## HfTaSe4 in P2/m
PBE+D3(BJ) results
a: 6.079 Å
b: 3.562 Å
cell parameter along the c axis: 6.193 Å
mass density: 8.363 g/cm^3
nearest-neighbor distance averaged over all atoms: 2.613 Å
conventional unit-cell parameter β: 90.11 °

## zinc silicon nitride in P3m1, O(N) center (next to 3 Si and 1 Zn), 1 out of 18
PBE results
a: 3.096 Å
cell parameter along the c axis: 5.264 Å
mean dopant–neighbour distance over the 4 closest atoms: 2.040 Å
relative change in volume per atom: 1.641 %

## silicon carbide in Cmc21, biaxially strained by -1% in the (10-10) plane
PBEsol results
a: 3.053 Å
b: 5.362 Å
cell parameter along the c axis: 9.993 Å

## NbGaC2 in P-3m1
PBEsol results
a: 3.531 Å
cell parameter along the c axis: 9.508 Å
mass density: 6.037 g/cm^3
nearest-neighbor distance averaged over all atoms: 2.055 Å
shortest interatomic contact: 2.052 Å

## Y2GeSiO7 in Cm, N substituting for O (site 5 of 5), 1 in 21
PBE results
a: 6.971 Å
b: 9.197 Å
cell parameter along the c axis: 4.926 Å
average distance from the dopant atom to the nearest neighboring atom: 1.735 Å
relative change in volume per atom: 0.808 %

## Cd3BeS3Se in R3m, As(Se) center, 1 out of 4
r2SCAN results
a: 7.985 Å
cell parameter along the c axis: 9.991 Å
average distance from the dopant atom to the nearest neighboring atom: 2.260 Å
relative change in volume per atom: 0.011 %

## ordered InCl0.5Br0.5 in Amm2
rev-vdW-DF2 results
a: 4.563 Å
b: 4.419 Å
cell parameter along the c axis: 12.21 Å
mass density: 4.653 g/cm^3
nearest-neighbor distance averaged over all atoms: 2.944 Å
average layer spacing d_avg: 6.106 Å

## ordered Ta0.5Nb0.5C in P-3m1, Sb(Nb) center, dopant: Sb, 25%
r2SCAN results
a: 3.719 Å
cell parameter along the c axis: 9.050 Å
mean dopant–neighbour distance over the 5 closest atoms: 2.245 Å
relative change in volume per atom: 3.231 %